Calculated properties

Task: estimate the SCAN result for GaAl3Ta4B4 in Cm (remark: doubtful: it includes the strain energy of another functional's geometry).
Answer: mixing energy relative to TaAlB and TaGaB in the Cmcm structure -4.265 meV per atom

Task: estimate the PBEsol result for CuRhZn4 in I4/mmm.
Answer: incompressibility 111 GPa

Task: estimate the HSE06 result for ZnPtTi4 in Cmmm (on the lattice of Hf4PtZn) (remark: without LO-TO splitting).
Answer: highest Γ-point phonon frequency 225 1/cm

Task: estimate the rMS-RPBEl result for Ru2MoHf3 in P4/mmm.
Answer: volume per atom 17.1 Å3/atom